DFT results

- orthorhombic IrCa2O5 [#62]: r2SCAN+rVV10 magnetic moment 0.0 μB/atom
- tetragonal Pd31MnLa16B32C16 [#121]: PBEsol magnetic moment 0.0 μB/atom
- Na4TiO4 [P-1]: HSE06 magnetic moment 0.0 μB/atom
- tetragonal Au2AgCu [#123]: LDA magnetic moment 0.0 μB/atom
- monoclinic Nb5BaK4O15 [#12]: r2SCAN magnetic moment 0.0 μB/atom
- cubic InTcZr2 [#225]: r2SCAN+rVV10 magnetic moment 0.0 μB/atom
- hexagonal AuSrP [#194]: HSE06 magnetic moment 0.0 μB/atom
- rhombohedral NbSeS [#160]: r2SCAN+rVV10 magnetic moment 0.0 μB/atom
- wurtzite-stannite Cu2ZnGeS4 [Pmn21]: r2SCAN magnetic moment 0.0 μB/atom
- A-site-ordered perovskite V4Pd3CaO12: r2SCAN magnetic moment 0.2 μB/atom
- Hf5ZrC4N2 [C2/m]: r2SCAN magnetic moment 0.0 μB/atom
- cubic CdMg3S4 [#215]: r2SCAN+rVV10 magnetic moment 0.0 μB/atom
- monoclinic W2Sr2N5 [#12]: r2SCAN magnetic moment 0.0 μB/atom
- tetragonal ZnCd7Cu16O32 [#82]: r2SCAN+U magnetic moment 0.0 μB/atom
- monoclinic FeMgP4O12 [#15]: r2SCAN+U magnetic moment 0.0 μB/atom
- tetragonal Cu2S [#96]: r2SCAN+rVV10 magnetic moment 0.0 μB/atom
- orthorhombic PdTbGe [#44]: r2SCAN (remark: 4f moments left out) magnetic moment 0.0 μB/atom
- KNa5P2 [Immm]: r2SCAN+rVV10 magnetic moment 0.0 μB/atom
- triclinic Nb2Cu3O8 [#2]: r2SCAN magnetic moment 0.0 μB/atom
- AuAlS2 [P3m1]: r2SCAN magnetic moment 0.0 μB/atom
- tetragonal Mg7BiAg16O32 [#82]: r2SCAN magnetic moment 0.0 μB/atom
- monoclinic Al2GaSb3 [#9]: r2SCAN+rVV10 magnetic moment 0.0 μB/atom
- BiSc6S4 [Cmcm]: r2SCAN magnetic moment 0.0 μB/atom
- cubic SnTe3O8 [#206]: r2SCAN magnetic moment 0.0 μB/atom